First-principles data

r2SCAN+D3(BJ) run on orthorhombic TiGeTe4 in Cmc21, sheet, 1 layer finished: harmonic mean of the directional hole effective masses = 0.214 m0
PBEsol run on orthorhombic CsMgZn3As3 in Pmm2 (remark: doubtful: the gap is so narrow that the bands may be inverted) finished: harmonic mean of the directional hole effective masses = 0.244 m0
r2SCAN+rVV10 run on CaZnAs in C2/m finished: harmonic mean of the directional hole effective masses = 0.747 m0
r2SCAN run on triclinic Lu3In3Te2Se4 in P1 finished: harmonic mean of the directional hole effective masses = 0.437 m0, ΔE_mix vs. R3m LuInSe2 and R3m LuInTe2 = 1.166 meV per atom
HSE12 run on trigonal RbLiSnF6 in P312 (remark: doubtful) finished: harmonic mean of the directional hole effective masses = 4.934 m0
PBEsol run on rhombohedral CsRbHCl in R3m (remark: doubtful) finished: harmonic mean of the directional hole effective masses = 5.014 m0
r2SCAN+D3(BJ)-ATM run on Ba5Bi2O2 in C2/m (remark: doubtful) finished: harmonic mean of the directional hole effective masses = 1.198 m0
LDA run on monoclinic In2GaTeSe2 in Cm finished: harmonic mean of the directional hole effective masses = 0.132 m0